First-principles data

Task: estimate the r2SCAN+D3 result for europium hexaboride (EuB₆) (Pm3̄m, #221).
Answer: elastic tensor component C33 464 GPa, elastic tensor component C44 74.3 GPa and elastic tensor component C66 74.3 GPa
Experimentally, EuB6 (Pm-3m) has a C44 of 60 GPa (single crystal, 200 K, ultrasonic).